Ti2RuSi2 (Immm), +1.6% biaxial strain in the (001) plane, other dimensions held
functional: HSE
computed band gap: 0.00 eV

Sn<sub>2</sub>PbSi (No. 187), -1% [0001] uniaxial strain
functional: r2SCAN+SOC
computed band gap: 0.00 eV

HfNbF<sub>6</sub> (No. 225)
functional: SCAN+rVV10
remark: doubtful: a missing or small moment may come from starting with too little spin, or none
computed band gap: 0.00 eV

Ta<sub>4</sub>NbW (No. 12)
functional: MS0
computed band gap: 0.00 eV